First-principles data

Formula & Space group & Case & Method & Remark & Result \\
\hline
InGa5Al2N8 & P-4m2 & C substituting for N (next to 1 Al and 3 Ga), 1 in 16 & r2SCAN & - & lattice parameter a 6.427 Å; lattice constant c 4.530 Å; doped-site bond distance d$_{avg}$, averaged over the 4 nearest neighbours 1.971 Å; change in average atomic volume 0.836 % \\
hexagonal perovskite BaNiO3 & - & Ge dopant on an O site (Ge_O), 1 in 18 & PBEsol & - & substitution energy E$_{sub}$ 2.7 eV \\
ZrNa$_2$TeO$_6$ & R$\bar{3}$, #148 & - & PBEsol & - & hole eff. mass (directional harmonic avg.) 2.813 m_e; arithmetic mean of the Voigt and Reuss shear moduli 72.77 GPa; VRH-averaged elastic modulus E 185.9 GPa; elastic stiffness constant C$_{11}$ 262.1 GPa; elastic stiffness constant C$_{12}$ 77.17 GPa \\
PtVHf$_2$Se$_6$Te$_2$ & Pm, #6 & - & rev-vdW-DF2 & - & ΔH$_f$ -0.8 eV/atom \\
WB$_2$ & R$\bar{3}$m, #166 & (11$\bar{2}$0) facet, film 7.5 angstroms in thickness & PBEsol & - & density of electronic states g(E) within roughly 0.2 eV on either side of the Fermi level 0.446 states/eV per atom \\
Bi$_2$Sb$_2$S$_3$Se$_3$ & Pmc2$_1$, #26 & - & SevenNet-0+D3(BJ) (machine-learned potential) & - & lowest zone-center optical phonon frequency (negative if imaginary) 24.92 cm^-1 \\
Sn$_2$Al$_3$RhSc$_3$ & P$\bar{6}$2m, #189 & (10$\bar{1}$0) facet, film 12.0 angstroms in thickness & HISS & - & work function φ 3.8 eV \\
rocksalt CeSb & - & (110) facet, film 11.1 angstroms in thickness & HSE06 & doubtful & work function φ 3.6 eV \\